crystal & case & theory & remark & result \\
\hline
Si$_{30}$B$_{8}$O$_{72}$ model of borosilicate glass with four B for every 15 Si & reaction B-O + H2 → B-H + H-O of one molecule with one B-O bond, mean of representative bonds, n = 3 & rev-vdW-DF2 on r2SCAN+rVV10 geometries & the same calculation in r2SCAN+rVV10 missed its lab check on reaction energies; the glass is a bond-switching model; at some sites the attacked bond doesn't fully break & energy of reaction from the separated gas molecule and glass, negative when energetically favored 0.93 eV \\
reaction Ti(N(CH3)2)2Cl2* + Si* → Ti(N(CH3)2)2Cl* + SiCl* on Si-terminated C49-TiSi2(021) (axes a < c < b) & - & rev-vdW-DF2 & this method puts whole depositions too far uphill & ΔE$_{rxn}$ (species adsorbed separately) -0.22 eV \\
surface reaction SiI$_{3}$OCH$_{3}$(a) → SiI$_{2}$OCH$_{3}$(a) + I(a) on the Si termination of HfSi(210) (unit cell axes b < c < a) & - & rev-vdW-DF2 & not checked against measurements; an adsorbate has partly split & ΔE$_{rxn}$ (species adsorbed separately) -0.92 eV \\
CH$_{2}$CHNCH$_{2}$(a) → CH$_{2}$CHNCH(a) + H(a) on the Al-terminated (100) face of NiAl & - & RPBE//rev-vdW-DF2 & not checked against measurements & ΔE$_{rxn}$ (species adsorbed separately) 0.46 eV \\
Ir–acac bond scission Ir(acac)* → Ir* + acac* on the (100) surface of iridium & acac: acetylacetonate & optB88-vdW//rev-vdW-DF2 & this method puts whole depositions too far uphill & ΔE$_{rxn}$ (species adsorbed separately) 0.08 eV \\
Si(110) with a single fluorine atom chemisorbed on each first-layer silicon atom & etch step (*Si)(*SiF)SiF2 + F(g) → (*SiF)SiF3 + *Si• (F• breaking the Si-Si back bond; once the site has reacted with 1 F2), 1.25 nm² supercell & HSE06-D3(BJ)//r2SCAN+rVV10 & not checked against measurements & E(product) − E(separated reactants) -4.00 eV; energy of reaction from isolated reactants to product at the most favorable site sampled -4.53 eV \\
diamond(001)-2x1, H-covered except at the site & reaction SiH2(g) → SiH2* (addition to dangling bonds; one Si atom bonds to the bare site) at a bare C atom, adjacent C-H group, surface supercell of 1.01 nm² & rev-vdW-DF2//r2SCAN+rVV10 & not checked against measurements; a structure isn't fully relaxed & energy of the product relative to the separated reactants -2.89 eV \\
amorphous Sc2O3 & reaction Sc-O + HF → Sc-F + H-O of one molecule with one Sc-O bond, at one 2.06 Å bond picked for a low transition state, with the attacked Sc bonded to 6 O, and the leaving O to 4 Sc at angles of 98°, 103° and 145° to the bond & r2SCAN on r2SCAN+rVV10 geometries & the same calculation in r2SCAN+rVV10 missed its lab check on reaction energies; a learned potential made the glass; other bonds change too; the search is unsure in glasses with a metal; the molecule falls apart with no barrier; the attacked bond doesn't fully break & energy of reaction from the separated gas molecule and glass, negative when energetically favored -1.60 eV \\
the reaction Zr(MeCp)2* + H* → Zr(MeCp)* + MeCpH* on Si-terminated ZrSi2(021) (axes c < a < b) & MeCpH: 1-methylcyclopentadiene & rev-vdW-DF2 & this method puts whole depositions too far uphill & ΔE$_{rxn}$ (species adsorbed separately) -0.19 eV \\
GeSe (amorphous) & reaction Ge-Se + HCl → Ge-Cl + H-Se of one molecule with one Ge-Se bond, attack on Ge bonded to 4 Se, cleaving one typical 2.4 Å bond to Se that bridges 2 Ge at 98° & PBE0-D3(BJ) on r2SCAN+rVV10 geometries & the same calculation in r2SCAN+rVV10 missed its lab check on reaction energies; a learned potential made the glass & energy of reaction from the separated gas molecule and glass, negative when energetically favored 0.67 eV \\
Pt(111) surface reaction step PtF$_{6}$(s) + Si(CH$_{3}$)$_{3}$(s) → PtF$_{5}$(s) + SiF(CH$_{3}$)$_{3}$(s), with (s) denoting an adsorbed surface species & - & RPBE//rev-vdW-DF2 & this method puts whole depositions too far uphill & ΔE$_{rxn}$ (species adsorbed separately) -1.38 eV \\
hydroxylated wurtzite-phase ZnO(0001) surface, with 5.6 bridging OH per nm² & reaction O-H* + InCl3 → O-InCl2* + HCl (first ligand exchange), 1.08 nm² surface cell & rev-vdW-DF2//r2SCAN+rVV10 & not checked against measurements; the polar slab has an unscreened field & reaction energy after byproduct desorption, relative to the separated reactants -0.83 eV; net energy change for adsorption plus surface reaction, starting from separated reactants and excluding product desorption -1.27 eV; volatile by-product desorption energy 0.43 eV \\
surface reaction HCHO_ads → HCO_ads + H_ads on Ru(0001) with 11.8 × 10¹⁴ cm⁻² of preadsorbed F & 1.02 nm² surface supercell & r2SCAN+rVV10//rev-vdW-DF2 & not checked against measurements & ΔE$_{rxn}$ (species adsorbed separately) 0.83 eV \\
La$_{2}$Si$_{2}$O$_{7}$ (amorphous) & reaction Si-O + NH3 → Si-NH2 + H-O of one molecule with one Si-O bond, lowest of all such bonds tested & r2SCAN on r2SCAN+rVV10 geometries & the same calculation in r2SCAN+rVV10 missed its lab check on reaction energies; a learned potential made the glass; the search is unsure in glasses with a metal & energy of reaction from the separated gas molecule and glass, negative when energetically favored 0.01 eV \\
fluorinated monoclinic HfO2(-111), with 18.3 F per nm² & ligand transfer F* + TiCl4 → Cl* + TiFCl3, which hands Cl to a top Hf atom (originally bonded to 5 F and 3 O), 1.31 nm² cell & HSE06-D3(BJ)//r2SCAN+rVV10 & not checked against measurements; the ligand ends on another atom; the starting site has a lower form; the surface is metastable, as it has a lower form & reaction energy from the most stable bound state found to the separated products 1.37 eV \\
surface reaction Si$_{3}$H$_{8}$* + Br* ⟶ SiH$_{3}$SiH$_{2}$SiH$_{2}$* + HBr* over Si-terminated Mo$_{3}$Si(110) with 7.4 nm⁻² of preadsorbed Br & 1.35 nm² surface supercell & RPBE//rev-vdW-DF2 & not checked against measurements; it may split as it lands & ΔE$_{rxn}$ (species adsorbed separately) 0.58 eV \\
Zr$_{2}$Al$_{2}$O$_{7}$ (amorphous) & reaction Al-O + HCl → Al-Cl + H-O of one molecule with one Al-O bond, mean of representative bonds, n = 3 & PBE0-D3(BJ) on r2SCAN+rVV10 geometries & the same calculation in r2SCAN+rVV10 missed its lab check on reaction energies; a learned potential made the glass; the search is unsure in glasses with a metal; many such bonds gave no path; at some sites the attacked bond doesn't fully break; at some sites it includes a lasting rearrangement of the glass & energy of reaction from the separated gas molecule and glass, negative when energetically favored 1.55 eV \\
surface reaction CH$_{3}$CH$_{2}$OH_ads → CH$_{3}$CHOH_ads + H_ads on Mo(110) with 8.9 × 10¹⁴ cm⁻² of preadsorbed Cl & 1.12 nm² surface supercell & rev-vdW-DF2 & not checked against measurements; the layer rearranges into a higher form than its reference, and a lower one may exist; an adsorbed state may be short-lived & ΔE$_{rxn}$ (species adsorbed separately) 1.25 eV \\
otherwise bare GaSb(110) & reaction C2H5* → H* + C2H4(g) (β-hydride elimination; the group's β H atom goes to a surface Sb atom that is three or more bonds from its site) at two bonded surface atoms (Ga-C2H5 and bare Sb), surface cell area 1.58 nm² & r2SCAN+rVV10 & not checked against measurements & reaction energy with products at infinite separation 2.10 eV; ΔE$_{r}$ at the best site identified, products at infinite separation 1.51 eV; E$_{rxn}$, adsorbed final state, no desorption 1.75 eV; energy of desorption of the gaseous product 0.35 eV \\
cleavage of CH$_{3}$N* into CH$_{2}$N* + H* on a D0₂₃ ZrAl$_{3}$(110) slab terminated by Al & - & rev-vdW-DF2 & not checked against measurements & ΔE$_{rxn}$ (species adsorbed separately) 0.23 eV \\
the reaction CHC(CF3)O* → CC(CF3)O* + H* on Rh(100) & - & optB88-vdW//rev-vdW-DF2 & not checked against measurements & ΔE$_{rxn}$ (species adsorbed separately) 0.33 eV \\
SiF$_{3}$N(CH$_{3}$)$_{2}$* → N(CH$_{3}$)$_{2}$* + SiF$_{3}$* on Co/Si-terminated CoSi$_{2}$(110) & - & rev-vdW-DF2 & not checked against measurements & ΔE$_{rxn}$ (species adsorbed separately) -0.80 eV \\
the reaction AlH(CH3)2* → AlH(CH3)* + CH3* on Al-terminated RuAl(100) precovered with 14.9 Al per nm² & 1.07 nm² cell & RPBE//rev-vdW-DF2 & this method puts whole depositions too far uphill; the layer is metastable & ΔE$_{rxn}$ (species adsorbed separately) 0.05 eV \\
the reaction Ir(CO)* → Ir* + CO* on Al/Ir-terminated IrAl(110) precovered with 6.8 Al(CH3) per nm² & 1.02 nm² cell & RPBE//rev-vdW-DF2 & this method puts whole depositions too far uphill; the layer rearranges into a higher form than its reference, and a lower one may exist & ΔE$_{rxn}$ (species adsorbed separately) 2.16 eV \\
F-covered amorphous SiO$_{2}$ (4.1 F atoms/nm²) & etch step (*O)SiF3 + CF3(g) → *O• + SiF3(CF3)(g) (CF3• breaking the last Si-O back bond, from the Si side; once the site has reacted with 2 HF), site with one Si atom initially bonded to three F (1.56, 1.57, 1.57 Å) and one O (1.60 Å), 1.45 nm² surface cell & r2SCAN+rVV10 & not checked against measurements; one patch of a glass that a learned potential made; one site of one small amorphous model; other bonds change too; the surface is metastable, as it has a lower form & reaction energy ΔE = E(separated products) − E(separated reactants) 2.98 eV; energy change from the separated reactants to the products as adsorbed, desorption not included 2.41 eV; ΔE$_{des}$ of the gaseous product 0.57 eV \\
amorphous Ta3N5 & reaction Ta-N + HCl → Ta-Cl + H-N of one molecule with one Ta-N bond, at one 2.12 Å bond picked as typical, with the attacked Ta bonded to 6 N, and the leaving N to 4 Ta at angles of 88°, 99° and 171° to the bond & r2SCAN+rVV10 & this method missed its lab check on reaction energies; a learned potential made the glass; other bonds change too; the search is unsure in glasses with a metal; the molecule splits at another bond first; the attacked bond doesn't fully break & energy of reaction from the separated gas molecule and glass, negative when energetically favored 1.46 eV \\
reaction AlH(Cp)* → AlH* + (Cp)* on Al/Cu-terminated θ-CuAl2(101) & - & rev-vdW-DF2 & this method puts whole depositions too far uphill & ΔE$_{rxn}$ (species adsorbed separately) 0.23 eV \\
the reaction TiCl4* + SiH3* → TiCl3* + SiH3Cl* on Si/Ti-terminated Ti5Si3(0001) & - & RPBE//rev-vdW-DF2 & this method puts whole depositions too far uphill; the program warned about an electronic state & ΔE$_{rxn}$ (species adsorbed separately) -0.64 eV \\
CH$_{3}$N(CH$_{3}$)CHC(CH$_{3}$)O* dissociating to N(CH$_{3}$)$_{2}$* + CH$_{3}$C(CH)O* on Al/Cu-terminated η2 CuAl(001) in the b < c < a axis convention & - & RPBE//rev-vdW-DF2 & not checked against measurements & ΔE$_{rxn}$ (species adsorbed separately) -0.94 eV \\
SiClN(CH$_{3}$)$_{2}$* dissociation to SiN(CH$_{3}$)$_{2}$* and Cl* on NiSi(010) with mixed Ni/Si termination (indexed with b < a < c) & - & rev-vdW-DF2 & not checked against measurements & ΔE$_{rxn}$ (species adsorbed separately) 0.09 eV \\
bare TiN(111), ending in Ti & etch step HCl(g) → Cl (on 3 Ti) + H (on 3 Ti) (HCl breaking its H-Cl bond), 0.93 nm² cell & r2SCAN+rVV10 & not checked against measurements; its electronic state is in doubt; r2SCAN+rVV10's magnetism here may be an artefact & E(product) − E(separated reactants) -3.91 eV \\
Ta(CH$_{3}$)(ads) → Ta(CH$_{2}$)(ads) + H(ads) on ε-TaN(10$\bar{1}$1) (N termination) & - & RPBE//rev-vdW-DF2 & this method puts whole depositions too far uphill & ΔE$_{rxn}$ (species adsorbed separately) -0.22 eV \\